Within r²SCAN+rVV10, the rubidium copper chloride Rb2CuCl3 (Pnma, No. 62) is found to have a C44 of 11.5 GPa, a C55 of 14.3 GPa and a C66 of 9.6 GPa.

Within r²SCAN, Zr2FeIr9 (P4/mmm) is found to have a logarithmic volume derivative of the magnetic moment of 0.74 and a K of 294 GPa.